Computed values

Ge$_{5}$S$_{2}$SeTe$_{2}$ (#166) was studied in hybrid DFT (HSE06), where its calculated E$_{g}$ equals 0.43 eV.

PbCdSTe (#160) (at 1.5 GPa) was studied in M06-2X, where its calculated E$_{g}$ equals 3.11 eV.